Task: estimate the r2SCAN on HSE06 geometries result for manganese replacing zirconium in monoclinic ZrO2 in P21/c, no. 14 (charge 0, spin 3/2, about C1 symmetry, nucleus: O with 1 Mn at 1.84 Å and 2 Zr at 2.10 to 2.18 Å, 1.84 Å from the atom with the most spin) (remark: in a test radical the isotropic part was over 25% off the all-electron value).
Answer: isotropic ¹⁷O hyperfine coupling a -1.62 MHz and axial ¹⁷O hyperfine coupling b (A∥ = a + 2b) 4.13 MHz

Task: estimate the DD-PBE0 on HSE06 geometries result for palladium replacing aluminum in alpha-Al2O3 in R-3c, no. 167 (charge -1, spin 1, about C3 symmetry, nucleus: O with 3 Al at 1.81 to 1.95 Å and 1 Pd at 2.18 Å, 2.18 Å from the atom with the most spin, mean of 6 alike).
Answer: isotropic ¹⁷O hyperfine coupling a -32.6 MHz, axial ¹⁷O hyperfine coupling b (A∥ = a + 2b) -8.77 MHz, quadrupole coupling eQVzz/h of ¹⁷O 2.20 MHz and net spin on the atom (in its Voronoi cell) 0.092 electrons

Q: What does DD-PBE0 on HSE06 geometries give for a hydrogen interstitial complexed with calcium replacing hafnium in baddeleyite-type HfO2 (charge 0, spin 1/2, about C1 symmetry, nucleus: O with 1 H at 1.78 Å, 2 Hf at 2.02 to 2.07 Å and 1 Ca at 2.24 Å, 2.76 Å from the atom with the most spin) (remark: this charge is never the stable one)?
A: The isotropic ¹⁷O hyperfine coupling a is -3.90 MHz, the axial ¹⁷O hyperfine coupling b (A∥ = a + 2b) is -3.47 MHz, the quadrupole coupling eQVzz/h of ¹⁷O is 1.70 MHz and the net spin on the atom (in its Voronoi cell) is 0.018 electrons.

Q: What does DFT-HSE06 give for lanthanum replacing zirconium complexed with fluorine replacing oxygen in ZrHfO4 in Pc, no. 7 (polar orthorhombic phase, Hf and Zr in alternate (001) planes, charge -1, spin 1/2, on the O site with 1 Hf and 2 Zr at a mean 2.11 Å, about C1 symmetry, nucleus: O with 2 Hf at 2.13 to 2.19 Å and 2 Zr at 2.14 to 2.17 Å, 2.17 Å from the atom with the most spin) (remark: this charge is never the stable one)?
A: The isotropic ¹⁷O hyperfine coupling a is -1.94 MHz, the axial ¹⁷O hyperfine coupling b (A∥ = a + 2b) is -6.50 MHz, the quadrupole coupling eQVzz/h of ¹⁷O is -0.85 MHz, the field-gradient asymmetry η is 0.72, the net spin on the atom (in its Voronoi cell) is 0.077 electrons and the net p spin on the atom (in its PAW sphere) is 0.019 electrons.